{"formula": "2×1-reconstructed Si₀.₅Ge₀.₅(100) with one H on each dimer atom, modified by H-to-Cl replacement at 6.5 per nm²", "case": "recoil ejection of GeCl from the surface, 7.012 eV recoil along the outward surface normal applied to GeCl as a unit, 2 Ge-Ge and 1 Ge-Si surface bonds, Ge 2.05 Å beneath the topmost atom, 1.22 nm² supercell, T = 0 K, single MD trajectory", "xc": "r²SCAN molecular dynamics", "pull-back force on GeCl at 15.48 fs [eV/Å]": 2.90, "pull-back force on GeCl at 31.79 fs [eV/Å]": 3.81, "pull-back force on GeCl at 50.4 fs [eV/Å]": 1.98, "pull-back force on GeCl at 76.49 fs [eV/Å]": 1.03, "pull-back force on GeCl at 100.34 fs [eV/Å]": 0.99, "pull-back force on GeCl at 132.13 fs [eV/Å]": 0.93}